* GaBCH$_3$F$_3$ [P$\bar{3}$m1, #164], (0001) face: r2SCAN+D4 specific surface energy 0.03 J/m^2
* BC$_{14}$NSi$_{16}$ [Pmm2, #25], (010) face: r2SCAN (remark: may be polar) specific surface energy 2.78 J/m^2
* GaLaO$_9$Sr$_2$V$_2$ [P$\bar{3}$m1, #164], no spin: r2SCAN crystallographic density D$_x$ 6.09 g/cc, energy of cohesion 5.98 eV/atom, density of states at the Fermi level 0.441 per eV per atom
* CuAuSe3S [P21/m]: r2SCAN K$_0$ 40 GPa